Compound & Space group & Case & Method & Remark & Result \\
\hline
Si vacancy near the interface of coherently strained Si0.5Ge0.5 on a Si(001) substrate & - & d = 3.4 Å into Si from interface 1, 4 bonded Si neighbours & TASK & one site in one model; the defect moves or rebonds away from this site; the same calculation in HSE06 missed its lab check & Hubbard U of the defect level, U_eff, with q = 0 as the middle charge state 0.47 eV; Hubbard U of the defect level, U_eff, with q = -1 as the middle charge state 0.11 eV \\
F-43m phase of InP with S-for-P substitution at 6.25% of the P positions (doping level 1.2×10²¹ cm⁻³) & - & without spin-orbit coupling, r2SCAN+rVV10 cell size and shape kept as before doping, periodically spaced neutral dopants & DFT-r2SCAN & not checked against measurements & number of free electrons per dopant atom 1 \\
Co1 In5 Y1 & P4/mmm, #123 & geometry optimized at the r²SCAN level & LAK & - & ρ₀λ product along a (constant mean free path approximation) 16.7 ×10⁻¹⁶ Ω m²; ρ₀λ product along c (constant mean free path approximation) 32.7 ×10⁻¹⁶ Ω m²; product of bulk resistivity and electron mean free path ρ_0λ (constant λ, conductivity averaged over directions) 20.0 ×10⁻¹⁶ Ω m² \\
F at an interstitial site in amorphous In-Ga-Zn oxide (In:Ga:Zn = 2:1:3 at. ratio) & - & charge -1, as a fluoride ion, with F bonded to Ga at 2.00 Å, Zn at 2.05 Å, In at 2.37 Å & DFT-r2SCAN & a learned potential made the glass & highest harmonic vibrational frequency of the defect atoms (host fixed) 433 cm⁻¹; AIM charge q(F) of that atom -0.81 e \\
dissociation step *CHC → *CH + *C on the (10-15) facet of Ru & - & - & optB88-vdW//rev-vdW-DF2 & the same calculation in rev-vdW-DF2 missed its lab check & energy barrier for the surface reaction from the adsorbed initial state 1.32 eV \\
reaction 3 Ir(CH2CHCH2)(CO)3(g) + 5 SiH3N(CH3)2(g) → Ir3Si5(s) + 3 CH3CHCH2(g) + 5 CH3NCH2(g) + 9 CO(g) + 17/2 H2(g) & - & - & ωB97M-V with measured sublimation enthalpies and rev-vdW-DF2's formation energy of the solid & this method missed its lab check & change in enthalpy on reaction, ΔH, at 298 K 3.07 eV \\
initially bare Cu(111), after adding 9.1 Cl per nm² & - & one impact of a neutral 50 eV Ar atom, incident along the normal, aimed at a point 0.1 Å from the middle of the widest gap between the top atoms, on a line that passes 0.09 Å from Cu 0.5 Å below the top and 1.39 Å from Cu 2.5 Å below the top, slab at 0 K & RPBE on r2SCAN geometries & not checked against measurements; the pseudopotentials make the closest collision's repulsion too high; collision chains can meet their periodic images in this cell; one trajectory, not a mean & total-energy difference, final state (relaxed slab, departed species at rest) minus initial state (undisturbed slab, free projectile) 4.38 eV \\
palladium adatom on the Si termination of MnP-type PdSi(011) & - & unreconstructed surface, lowest-energy termination & RPBE + transition-state theory with r2SCAN vibrations & the same calculation in r2SCAN missed its lab check on pure metals' adatoms; this ideal face wouldn't be stable in equilibrium & log₁₀(D_⊥ / cm² s⁻¹) of the defect at 300 °C, perpendicular to [100] -7.4; log10 of the surface mass-transport diffusivity δD (cm³/s) at 100 °C across [100], stoichiometric crystal -30.9; log10 of the surface mass-transport diffusivity δD (cm³/s) at 300 °C across [100], stoichiometric crystal -23.3; log10 of the surface mass-transport diffusivity δD (cm³/s) at 400 °C across [100], stoichiometric crystal -21.2 \\